- SiMe3(OMe) adsorbed on α-cristobalite SiO2(101) with 4.9 single silanols per nm², associative (non-dissociative) adsorption at 0.61 nm⁻²: r²SCAN+rVV10 shortest H···O hydrogen-bond distance (surface O-H donor) 1.61 Å, largest change in Si–O bond distance upon adsorption 0.027 Å, largest change in C–O bond distance upon adsorption 0.018 Å, largest change in Si–C bond distance upon adsorption -0.011 Å